Simulation summary

Calculations on trigonal B₆As₅N (space group No. 157) with r2SCAN yield a volume of 12.2 Å³/atom.
Calculations on tetragonal TiNi₄Al₅ (space group No. 123) with LDA yield a volume of 12.2 Å³/atom.
Calculations on tetragonal LaCu₂Zn₂B (space group No. 123) with HSE12s yield a volume of 16.3 Å³/atom.
With r²SCAN+D3(BJ), we obtain for MgZn2Se3 (space group P-4m2) a volume of 23.5 Å³/atom.
Calculations on trigonal Sn₂ZrS₄Se₂ (space group No. 156) with rVV10 yield a volume of 24.5 Å³/atom.
Calculations on rhombohedral MgSn₂ (space group No. 166) with vdW-DF2 yield a volume of 32.2 Å³/atom.
With PBEsol, we obtain for rhombohedral ordered ZnS₀.₅Te₀.₅ (space group No. 160) a volume of 23.4 Å³/atom.
With rVV10, we obtain for ScAuTe3 (space group Cmc21) a volume of 29.0 Å³/atom.